Simulation summary

| Formula | Symmetry | Case | Functional | Remark | Energy of formation [eV/atom] |
|---|---|---|---|---|---|
| Cu2HfO4Zn | P-3m1, No. 164 | - | GGA-PBE | doubtful: it includes the strain energy of another functional's geometry | -1.43 |
| FeTaN2 | P-6m2 | - | PET-OMat-S (machine-learned potential) | - | -0.49 |
| Ba2CrO6Ti | P3m1, No. 156 | - | PBE+U | - | -3.05 |
| Fe2Ga3MnO9 | Cmcm, No. 63 | - | PBE+U | - | -1.93 |
| O10P4SbTa | Pc, No. 7 | - | MACE-MPA-0 (machine-learned potential) | - | -1.87 |
| AlZn | Cm, No. 8 | - | GGA-PBE | - | 0.02 |
| Al3Sn | C2/m | - | GGA-PBEsol | - | 0.12 |
| GaMn2Ni4Pb | R-3m, No. 166 | - | vdW-DF-cx | doubtful: it includes the strain energy of another functional's geometry | 0.00 |
| Bi2SbSe3 | P3m1 | - | PBE+rVV10L | - | -0.30 |
| Li7Mo | Fm-3m, No. 225 | - | GGA-PBEsol | - | 0.41 |
| zirconium(IV) selenide (ZrSe2) | - | two-dimensional (2D) nanosheet | AM05 | doubtful: it includes the strain energy of another functional's geometry | -1.35 |
| Ba2O3 | I41md, No. 109 | - | GGA-PBE | - | -2.06 |
| ordered In0.125Ga0.375Al0.5N | Pm, No. 6 | - | GGA-PBEsol | - | -0.96 |
| Ga2Al2N3As | R3m | - | GGA-PBE | - | -0.52 |
| Ge2Pt6Si | P-6, No. 174 | - | MACE-MPA-0 (machine-learned potential) | - | -0.44 |
| Hf4Ti2CN5 | P-3m1 | - | GGA-PBEsol | - | -1.68 |
| ordered SnHf0.5Ti0.5O3 | I4mm, No. 107 | - | MACE-MPA-0 (machine-learned potential) | - | -2.54 |
| CdGe2I6 | P-3m1, No. 164 | - | DFT-LDA | - | -0.77 |
| H2ScV | Pmmm, No. 47 | - | GGA-PBEsol | - | -0.34 |
| NiP2V3 | Pm, No. 6 | - | GGA-PBE | - | -0.78 |
| ferric niobate (FeNbO4) | Cmmm, No. 65 | FM | LAK | doubtful: it includes the strain energy of another functional's geometry | -2.50 |
| Pb2SnTiS6 | Amm2 | - | r²SCAN | doubtful: it includes the strain energy of another functional's geometry | -0.72 |
| ordered Hf0.5Zr0.5Se2 | C2/m, No. 12 | - | GGA-PBE | doubtful: it includes the strain energy of another functional's geometry | -1.39 |
| CGe2SnZr2 | P3m1, No. 156 | - | RPBE | doubtful: it includes the strain energy of another functional's geometry | 0.17 |